Simulation summary

We ran HSE06 on oxygen at the nitrogen position (O_N) in C1 Ca1 N1 Ni1 (P4/nmm) (1 in every 8 substituted) and found that its substitutional energy is -1.95 eV. When phosphorus at the arsenic position (P_As) (site 2 of 3) in As4 Ca2 Ni3 Ti1 (C222) (1 in every 12 substituted) is calculated with r²SCAN (remark: doubtful: it includes the strain energy of another functional's geometry), the substitutional energy is -0.38 eV. When selenium at the phosphorus position (Se_P) (site 1 of 2) in As1 In4 P2 Sb1 (I4̄) (1 in every 10 substituted) is calculated with r2SCAN+D3(BJ) (remark: doubtful), the substitutional energy is -0.11 eV. We ran PET-OMAD-S (machine-learned potential) on La substituting for Ta in 2H-TaSe2 (P63/mmc) (1 in 8) (remark: doubtful: it includes the strain energy of another functional's geometry) and found that its substitutional energy is 0.65 eV.